First-principles data

With DFT-r2SCAN, we obtain for RaCu$_{3}$O$_{4}$ (No. 65) an electron band mass of 1.10 mₑ.